Simulation summary

hexagonal Sb<sub>2</sub>Te [P-3m1, No. 164], +3% [11-20] uniaxial strain by r²SCAN -> DOS within ~0.2 eV of E<sub>F</sub> 0.072 states/eV per atom
FeNi<sub>9</sub>Cu<sub>2</sub> [P4/mmm, No. 123] by SOGGA -> calculated bandgap energy 0.00 eV
KInP<sub>2</sub>S<sub>7</sub> [C2, No. 5], pressure: 2 GPa by r²SCAN -> effective mass of electrons 1.31 m_e
Ni5S5O3 [Cm] by MS1 (remark: doubtful: it includes the strain energy of another functional's geometry) -> formation energy per atom -0.40 eV per atom
Sr2PdH4 [I4/mmm], on the lattice of Ca2PdH4 by PET-MAD-S 1.6 (machine-learned potential) -> isotropic shear modulus μ (Hill approximation) 32.65 GPa, Young's modulus E in the Hill approximation 85.50 GPa, elastic modulus C<sub>11</sub> 122.1 GPa, elastic modulus C<sub>12</sub> 55.03 GPa, elastic modulus C<sub>13</sub> 51.26 GPa, elastic modulus C<sub>33</sub> 114.4 GPa
Al<sub>2</sub>Ge<sub>2</sub>O<sub>7</sub> [C2/m, No. 12], pressure: 9 GPa by GGA-PBEsol -> bulk modulus 204 GPa
Ba<sub>2</sub>OTe [P4/nmm, No. 129], under biaxial strain of -1% in the (001) plane by GGA-PBEsol -> effective mass of electrons 0.35 m_e
Ti4PtS10 [C2/m] by rev-vdW-DF2 (remark: doubtful: the gap is so narrow that the bands may be crossed or inverted) -> calculated bandgap energy 0.05 eV